Calculated properties

Formula & Method & Difference between the lowest direct and fundamental band gaps (E$_{dir}$ − E$_g$) in DD-r2SCANH [eV] \\
\hline
cinnabar-type HgO & DD-r2SCANH with spin-orbit coupling & 0.19 \\